KNa2N9 (C2/m, No. 12) | rev-vdW-DF2 | direction-averaged hole mass mh (harmonic mean) 2.323 mₑ
Sr2BiCl (R-3m) | BEEF-vdW | direction-averaged hole mass mh (harmonic mean) 0.346 mₑ | G_VRH 9.62 GPa | VRH Young's modulus 24.84 GPa | C11 39.91 GPa | C12 17.70 GPa
ScInAl2O6 (P-3m1) | LDA (VWN) | direction-averaged hole mass mh (harmonic mean) 1.520 mₑ
Sc3In2Al2N7 (R-3m, No. 166) | LDA | direction-averaged hole mass mh (harmonic mean) 0.577 mₑ
Sn3MgO4 (Amm2, No. 38) | LAK | direction-averaged hole mass mh (harmonic mean) 0.763 mₑ
Mg2HgZnS4 (P3m1, No. 156) | r²SCAN | direction-averaged hole mass mh (harmonic mean) 0.507 mₑ
Ca3SeC3 (Cmmm, No. 65) | vdW-DF-C09 | direction-averaged hole mass mh (harmonic mean) 0.790 mₑ
RbK2ReO4 (I-4, No. 82) | GGA-PBEsol | direction-averaged hole mass mh (harmonic mean) 4.793 mₑ | G_VRH 14.47 GPa | VRH Young's modulus 37.73 GPa | C11 79.21 GPa | C12 26.63 GPa
Cd4MgS5 (I-4m2, No. 119) | r²SCAN | direction-averaged hole mass mh (harmonic mean) 0.467 mₑ
Mg5HgSe4Te2 (P3m1) | r2SCAN+rVV10 | direction-averaged hole mass mh (harmonic mean) 0.441 mₑ
LiNbOsSi (F-43m, No. 216) | mBEEF | direction-averaged hole mass mh (harmonic mean) 0.470 mₑ
Na2Al2P2S (C2/m, No. 12) | r²SCAN (remark: doubtful) | direction-averaged hole mass mh (harmonic mean) 0.500 mₑ
PbZn4Te5 (Imm2, No. 44) | SG4 | direction-averaged hole mass mh (harmonic mean) 0.460 mₑ
ZnBiS2I (C2/m, No. 12) | mTASK (remark: doubtful) | direction-averaged hole mass mh (harmonic mean) 0.854 mₑ
BSeF (Amm2, No. 38) | PBEsol+D3(BJ) | direction-averaged hole mass mh (harmonic mean) 0.662 mₑ | G_VRH 10.11 GPa | VRH Young's modulus 25.75 GPa | Poisson's ratio νH in the Hill approximation 0.273
Y2In3Ga3N8 (P3m1, No. 156) | LDA | direction-averaged hole mass mh (harmonic mean) 0.349 mₑ
Pt2S2ClF3 (P1, No. 1) | vdW-DF3-opt1 | direction-averaged hole mass mh (harmonic mean) 2.444 mₑ
Tl2In3Cl2Br3 (Cm) | r2SCAN+rVV10 (remark: doubtful) | direction-averaged hole mass mh (harmonic mean) 0.363 mₑ
RaPdO3 (P63mc, No. 186) | TM | direction-averaged hole mass mh (harmonic mean) 1.810 mₑ
Cd3ZnTe4 (R3m, No. 160) | LMBJ | direction-averaged hole mass mh (harmonic mean) 0.324 mₑ
Ag2SrI4 (C2/m, No. 12) | LDA | direction-averaged hole mass mh (harmonic mean) 0.515 mₑ
BaSr2Y4O9 (R3) | r²SCAN (remark: doubtful) | direction-averaged hole mass mh (harmonic mean) 1.677 mₑ
GaAl4N2P3 (I-4m2, No. 119) | vdW-DF2 (remark: doubtful: the gap is so narrow that the bands may be inverted) | direction-averaged hole mass mh (harmonic mean) 0.294 mₑ
Ba2CN2Cl2 (C2/m) | HSE (remark: doubtful) | direction-averaged hole mass mh (harmonic mean) 5.744 mₑ
Ba2Pb3SnS6 (C2, No. 5) | LDA (remark: doubtful) | direction-averaged hole mass mh (harmonic mean) 0.457 mₑ
Ca3SnS4 (P4/mmm, No. 123) | GGA-PBEsol (remark: doubtful: the gap is so narrow that the bands may be inverted) | direction-averaged hole mass mh (harmonic mean) 0.074 mₑ
ScInS2 (R-3m) | r²SCAN | direction-averaged hole mass mh (harmonic mean) 0.293 mₑ
KNaMg2As2 (P4mm) | rMGGAC (remark: doubtful) | direction-averaged hole mass mh (harmonic mean) 0.531 mₑ
ScGa3Al4N8 (P3m1, No. 156) | mTASK | direction-averaged hole mass mh (harmonic mean) 0.794 mₑ
Mg2PbSiP4 (I-4, No. 82) | rVV10 | direction-averaged hole mass mh (harmonic mean) 0.299 mₑ
RbRhS2 (R-3m, No. 166) | LDA | direction-averaged hole mass mh (harmonic mean) 1.062 mₑ
SnGe4S2Te3 (Cm, No. 8) | r2SCAN-L (remark: doubtful: it relaxed to a cell whose proportions differ from the given one's by over 8%) | direction-averaged hole mass mh (harmonic mean) 0.363 mₑ